Calculated properties

When RuPd5 [P-62m] is calculated with TM, the density of states within about 0.2 eV of the Fermi level is 1.932 states/eV per atom.